{"formula": "hexagonal VGaC₂", "sg": "P6₃mc, hexagonal", "case": "(10-10)-oriented surface, 14.3 Å thin film", "xc": "optB88-vdW", "ionization potential [eV]": 4.1}